First-principles data

With HSE06+D3(BJ), we obtain for a neutral Ti interstitial in TiMo₃Se₈ (P6̄m2) (vs. pure elements, 36 atoms/cell) (remark: doubtful: it includes the strain energy of another functional's geometry) a formation energy of -0.4 eV.